thermal ALD of TiSi2 on Si-terminated C49-TiSi2(021) (axes a < c < b) from TiBr4, then Si2H6, doses: 10 Pa for 2 s then 100 Pa for 10 s, with 5 s purges | a mean-field microkinetic model on rev-vdW-DF2 (worse than guessing on published processes) (remark: this model missed its lab check; some by-products' volatility is assumed; self-limited growth) | net Si growth per cycle at 300 °C 1.7 atoms/nm² | net Ti growth per cycle at 300 °C 0.85 atoms/nm² | net Si growth per cycle at 400 °C 3.5 atoms/nm² | net Ti growth per cycle at 400 °C 1.8 atoms/nm²
In(EtCp) adsorbed on α-cristobalite SiO2(101) with 4.9 single silanols per nm², molecular adsorption, coverage 0.61 nm⁻² | r²SCAN+rVV10 | d_min(C_ads···H_surf), nonbonded 2.09 Å | largest-magnitude change in In-C bond length on adsorption (signed) 0.017 Å
a Ge vacancy near the interface of pseudomorphic Si0.75Ge0.25 on Si(001), 4.9 Å into the Si0.75Ge0.25 from interface 1, at a site bonded to 1 Ge + 3 Si | TASK (remark: one site in one model; one charge is only metastable; the same calculation in HSE06 missed its lab check) | Fermi level position above the Si0.75Ge0.25 VBM where the stable charge state changes between +2 and +1 -0.32 eV | Fermi level position above the Si0.75Ge0.25 VBM where the stable charge state changes between +1 and 0 -0.31 eV
Al3Ti [I4/mmm], (213) surface, outer planes as cut: Al/Al/Al/Ti at depths of 0.0/0.4/0.7/1.1 Å, axes: 3.8 × 3.8 × 8.6 Å | r²SCAN+rVV10//rev-vdW-DF2 (remark: not checked against measurements) | vacuum work function 4.27 eV
oxygen vacancy in amorphous mixed In–Zn oxide, metal ratio In:Zn = 5:1, 174-atom supercell, sample 7, EF at the CBM, referenced to ½O2 | DD-PBE0 (remark: a learned potential made the glass; not checked against measurements; corrected for the glass's own relaxation) | formation energy E^f[X^q] of the lowest-energy site, q = +2 1.42 eV
amorphous multicomponent oxide with In, Ga and Zn cations in a mole ratio of 2:2:1, O atom (neighbours Zn at 1.91 Å (which has 4 O), Ga at 2.00 Å (5 O), Zn at 2.06 Å (5 O), In at 2.18 Å (5 O); 2.69 Å from the defect) at interstitial H (charge -1; as H on metal; nearest metals In at 1.9 Å, In at 1.9 Å, Zn at 3.0 Å, Ga at 3.3 Å and In at 3.4 Å) | LAK ΔSCF on r²SCAN geometries (remark: not checked against measurements; a learned potential made the glass; usually not the lowest form at this charge; without the cell's charged background, about 0.2 eV higher per unit of positive charge) | O 1s core-level binding energy shift relative to the O average in the defect-free film -0.32 eV
amorphous Al2O3 with 7.2×10¹⁴ OH/cm², reaction Mo(C6H6)2 → Mo(C6H6)* + C6H6 at a full inhibitor layer of bis(dimethylamino)dimethylsilane (bound by SiMe2(NMe2)2 + H* → SiC4H12N* + C2H7N; 1.8 per nm²), less one molecule per cell,, 1.11 nm² slab cell, gas phase at 10 Pa | transition-state theory on rev-vdW-DF2//r²SCAN+rVV10 (remark: not checked against measurements; a structure isn't fully relaxed; from a constrained structure, not a true saddle; one patch of a glass that a learned potential made; the slab has a lower form; the true top may be higher; with estimated vibrations) | log10 of the reaction probability per impingement at T = 250 °C -18.5
CO adsorbed on Al/Rh-terminated RhAl(110) | detailed balance with unit sticking on RPBE//rev-vdW-DF2 (remark: the same calculation in rev-vdW-DF2 missed its lab check on binding energies) | log10 k_des(200 °C) in s⁻¹ 0.2 | log10 k_des(300 °C) in s⁻¹ 2.9 | log10 k_des(400 °C) in s⁻¹ 4.7
CH3Cl* → CH3* + Cl* on Ir(111) | rev-vdW-DF2 (remark: a stray imaginary mode, so a lower structure may lie near; the program warned about an electronic state) | C-Cl separation at the saddle point for the dissociating bond 2.53 Å | imaginary frequency of the transition state (magnitude, rigid slab) 329 1/cm | net atomic Bader charges summed over the adsorbate in the transition state -0.15 e | ΔE_ZPE‡ for the forward reaction -0.11 eV
Mo(110) (clean) vs. a-SiO2 (4.1 OH nm⁻²), initial uptake of MoCl5 after the inhibitor diethyl disulfide (100 Pa; a layer with a one-molecule gap in each cell wherever it stays), under 10 Pa of precursor | transition-state theory on optB88-vdW//r²SCAN+rVV10 (no better than guessing on published processes) (remark: r2SCAN+rVV10 missed its lab check on sticking probabilities; first steps on ideal surfaces, not a film's selectivity; one patch of a glass that a learned potential made; the slab has a lower form; this approach missed its lab check on selectivity; uptake on Mo(110) is rough; uptake on SiO2 may be too low) | log10 of the uptake rate ratio of Mo(110) to SiO2 at 250 °C 0.0 | log10 of the uptake rate ratio of Mo(110) to SiO2 at 400 °C 0.4 | log10 of the uptake rate ratio of Mo(110) to SiO2 at 550 °C 1.0
[Ag(C5H7O2)(H2O)] dissolved in water, linear, singlet, ligand bound by 1 C; ligand, in any protonation state: acetylacetonate | ωB97M-V/SMD//B3LYP-D4 with no outer waters | Wiberg bond index between Ag and the ligand C atom 0.27 | silver–water Wiberg bond order (WBO) 0.17
dissociative electron ionisation of isolated MoH2Cl to MoH2⁺ + Cl + 2e⁻ (cation rearranged) | CCSD(T)//ωB97X-D3(BJ) (remark: not checked against measurements) | thermodynamic threshold energy at 0 K 10.93 eV
Al3O3N in non-crystalline form, one He atom, bottleneck in one glass cell, saddle-point geometry, ring composition 4 Al + 1 N + 3 O, center-to-nearest-atom distance 0.97 Å in the unperturbed host, shortest contact r(He···O) = 1.87 Å | r²SCAN+rVV10 (remark: a learned potential made the glass; bonds of the glass change) | highest harmonic frequency of the guest (host atoms fixed) 1020 1/cm | 2nd highest harmonic frequency of the guest (host atoms fixed) 280 1/cm
OSG (SiCOH) with one methyl group per three Si atoms (modeled as Si30C10O55H30), reaction Si-CH3 + HF → Si-F + CH4 of one molecule with one Si-CH3 bond, in the reacted structure, from one site chosen for its low-lying saddle point, scissile bond 1.83 Å, target Si with a first shell of 3 O and 1 C, leaving C with 3 H and 1 Si at 109°, 111° and 113° to the scissile bond | r²SCAN+rVV10 (remark: the glass is a bond-switching model) | internuclear distance r between the attacked silicon and the fluorine of the attacking molecule 1.58 Å
vacuum-separated ZrO2 (001) slab containing 4 cation planes and constructed from the tetragonal structure (space group P42/nmc), hkl relative to a 3.6 Å × 3.6 Å × 5.2 Å cell, unpassivated | one-shot HSE06 on r²SCAN+rVV10 orbitals and geometries (remark: not checked against measurements; the k-mesh can miss a band edge) | ionization energy averaged over both surfaces 8.37 eV | electron affinity averaged over both surfaces 3.21 eV | calculated band-gap energy (counting any surface states) 5.16 eV
bare Ru(0001) surface, band of the antisymmetric C-H stretch of CH3 bonded to N (2 modes per cell) at the reacting site before the step NMe2* + H* → HNMe2 (earlier: HNMe2 dissociates at a bond to H), 1.0 nm² supercell | r²SCAN+rVV10 (remark: such values missed their lab check in r2SCAN+rVV10) | lowest harmonic frequency in the band 3034 1/cm | maximum harmonic wavenumber among the band's modes 3038 1/cm